Simulation summary

We ran DFT (r2SCAN) on He in an interstitial position (He_i) in SiTi in #62 (energetically preferred site, He with 4 Ti and 2 Si neighbors) and found that its d_min(He-Ti) is 1.87 Å, its d_min(He-Si) is 2.33 Å and its distance from He to the nearest ideal Ti lattice site is 1.80 Å.

We ran DFT (r2SCAN) on He in an interstitial position (He_i) in AlTi in #123 (other low-energy He position, 2 Ti + 2 Al coordination, distance to nearest ideal Ti site 1.57 Å) (remark: run without spin, though r2SCAN would give the crystal moments) and found that its d_min(He-Ti) is 1.77 Å and its d_min(He-Al) is 2.15 Å.